Simulation summary

Q: What does DFT-r2SCAN give for Hf5O2N5 (space group C2/m)?
A: The ξ_clean (r²SCAN) is 2362 nm, the clean-limit London penetration depth is 77 nm, the λ⟨ω²⟩ (r2SCAN) is 783 meV² and the r2SCAN logarithmically averaged phonon energy ħω_log is 29.4 meV.

Q: What does DFT-r2SCAN give for Ti4N3 (space group P2/c)?
A: The ξ_clean (r²SCAN) is 549 nm, the clean-limit London penetration depth (r2SCAN) is 76 nm, the λ⟨ω²⟩ (r2SCAN) is 822 meV² and the Allen–Dynes logarithmic average frequency is 37.7 meV.

Q: What does DFT-r2SCAN give for LaBi2 (space group C2/m)?
A: The ξ_clean (r²SCAN) is 2271 nm, the clean-limit London penetration depth (r2SCAN) is 51 nm, the twice the first moment of the Eliashberg function α²F(ω) is 36 meV² and the r2SCAN logarithmically averaged phonon energy ħω_log is 7.6 meV.

Q: What does DFT-r2SCAN give for V4SiC2 (space group Cmcm)?
A: The ξ_clean (r²SCAN) is 687 nm, the clean-limit London penetration depth (r2SCAN) is 89 nm, the λ⟨ω²⟩ (r2SCAN) is 582 meV² and the r2SCAN logarithmically averaged phonon energy ħω_log is 30.1 meV.

Q: What does DFT-r2SCAN give for NdRhGe3 (space group I4mm)?
A: The ξ_clean (r²SCAN) is 1617 nm, the clean-limit London penetration depth (r2SCAN) is 57 nm, the λ⟨ω²⟩ (r2SCAN) is 118 meV², the r2SCAN logarithmically averaged phonon energy ħω_log is 13.8 meV and the thermodynamic critical magnetic field at 0 K is 3 mT.

Q: What does DFT-r2SCAN give for RaAu (space group Pm-3m)?
A: The ξ_clean (r²SCAN) is 722 nm, the clean-limit London penetration depth (r2SCAN) is 46 nm, the twice the first moment of the Eliashberg function α²F(ω) is 19 meV² and the r2SCAN logarithmically averaged phonon energy ħω_log is 5.1 meV.